First-principles data

[r2SCAN meta-GGA] cubic Pt₃Bi₂S₂ (#199): net moment = 0.00 μB per atom
[r²SCAN+U] chrysoberyl-type beryllium chromite: net moment = 0.00 μB per atom
[HSEsol] monoclinic Mg₂ZnS₃ (#9): net moment = 0.00 μB per atom
[r2SCAN meta-GGA] orthorhombic Hf₂Cu₂Ga₃ (#65): net moment = 0.00 μB per atom
[r²SCAN+rVV10] CaGe (Cmcm): net moment = 0.00 μB per atom
[r2SCAN meta-GGA] LuIn2 (Cmmm): net moment = 0.00 μB per atom
[HSEsol] KAg7Mg16Al8Te32 (I-42m): net moment = 0.00 μB per atom
[r²SCAN+rVV10] orthorhombic Li₂Ga (#63): net moment = 0.00 μB per atom
[vdW-DF-cx] orthorhombic TaTe₃ (#63): net moment = 0.00 μB per atom
[r²SCAN0] triclinic SrMgZr₇O₁₆ (#1): net moment = 0.00 μB per atom
[r2SCAN meta-GGA] tetragonal Cu₂InGaTe₄ (#82): net moment = 0.00 μB per atom
[r²SCAN+rVV10] monoclinic Sr₂Pd₆Sn (#12): net moment = 0.00 μB per atom
[r²SCANh] As2Te2S (P21/c): net moment = 0.00 μB per atom
[HSEsol] tetragonal Cs₇TlPd₄I₂₄ (#121): net moment = 0.00 μB per atom
[r2SCAN meta-GGA] rhombohedral NiPdO₂ (#166) (remark: the magnetic order is undecided): net moment = 0.26 μB per atom
[r2SCAN meta-GGA] Rh7Sb (Fm-3m): net moment = 0.00 μB per atom
[r²SCAN+rVV10] monoclinic TaNb₂Te₆ (#12): net moment = 0.00 μB per atom
[r²SCANh] tetragonal SrMg₃Zn₁₂Se₁₆ (#119): net moment = 0.00 μB per atom
[r2SCAN meta-GGA] tetragonal Ta₂CoB₂ (#127) (remark: the magnetic order is undecided): net moment = 0.00 μB per atom
[r2SCAN meta-GGA] tetragonal zircon bismuth vanadate: net moment = 0.00 μB per atom
[rev-vdW-DF2] 1T-titanium disulfide: net moment = 0.00 μB per atom
[HSE06 hybrid DFT] Be15Ge16BiP32 (P-4): net moment = 0.00 μB per atom
[r²SCAN+rVV10] triclinic ScInS₃ (#2): net moment = 0.00 μB per atom
[vdW-DF3-opt2] CsSbCl4 (P2/c): net moment = 0.00 μB per atom